Q: What does HSE06 hybrid DFT give for a V_O–F complex near the a-Al$_{2}$O$_{3}$/β-Ga$_{2}$O$_{3}$($\bar{2}$01) interface (within non-crystalline Al$_{2}$O$_{3}$, 1.4 Å from interface no. 1) (remark: one site in one model; shallow levels aren't counted)?
A: The stable charge across the gap of β-Ga2O3 is 1 e.